{"formula": "rutile TiO2", "sg": "P42/mnm", "case": "neutral O vacancy, 48-atom cell, O-rich", "xc": "DFT-PBE", "formation energy [eV]": 4.3}
{"formula": "InGaAl5As7", "sg": "P1, No. 1", "case": "neutral arsenic monovacancy (site 3 of 7), 28-atom supercell, elemental reference states", "xc": "DFT-PBE", "formation energy [eV]": 2.8}
{"formula": "BiSb3Se3Te3", "sg": "Pm, No. 6", "case": "neutral interstitial bismuth, 40-atom supercell, elemental reference states", "xc": "r2SCAN+rVV10", "remark": "doubtful: it includes the strain energy of another functional's geometry", "formation energy [eV]": 2.5}
{"formula": "Y2LuScO6", "sg": "R3, No. 146", "case": "neutral antisite scandium on the yttrium sublattice (site 1 of 2), 30-atom supercell, elemental reference states", "xc": "DFT-PBEsol", "formation energy [eV]": 0.3}